First-principles data

When Zr2CuSb3 (P-4m2) is calculated with r2SCAN+rVV10, the net magnetization is 0.0 Bohr magnetons per atom.
We ran r²SCAN on MoTiLi<sub>2</sub>Si<sub>4</sub> (No. 123) and found that its net magnetization is 0.0 Bohr magnetons per atom.
When ZrTc (Pm-3m) is calculated with r²SCAN, the net magnetization is 0.0 Bohr magnetons per atom.
When MS2-LiB (P63/mmc) is calculated with r2SCAN+rVV10, the net magnetization is 0.0 Bohr magnetons per atom.
When Pb<sub>2</sub>Pt<sub>3</sub>Se<sub>2</sub> (No. 59) is calculated with r2SCAN+rVV10, the net magnetization is 0.0 Bohr magnetons per atom.
When Ba2Hg (I4/mmm) is calculated with r2SCAN+rVV10, the net magnetization is 0.0 Bohr magnetons per atom.
We ran rev-vdW-DF2 on ReRb<sub>3</sub>NCl<sub>5</sub> (No. 1) and found that its net magnetization is 0.0 Bohr magnetons per atom.
When Rh<sub>2</sub>Se<sub>3</sub> (No. 167) is calculated with r²SCAN, the net magnetization is 0.0 Bohr magnetons per atom.
We ran r2SCAN+rVV10 on MgKHF<sub>2</sub> (No. 123) and found that its net magnetization is 0.0 Bohr magnetons per atom.
When NaAlSn2P4 (I-4) is calculated with r²SCAN, the net magnetization is 0.0 Bohr magnetons per atom.
We ran r²SCAN on SnZr<sub>3</sub>O<sub>8</sub> (No. 3) and found that its net magnetization is 0.0 Bohr magnetons per atom.
When BiP (No. 36) is calculated with r²SCAN, the net magnetization is 0.0 Bohr magnetons per atom.